{"formula": "WMoO6", "sg": "Pmn21", "case": "2D sheet, 2 ML", "xc": "DFT-LDA", "VBM depth below vacuum [eV]": 8.10}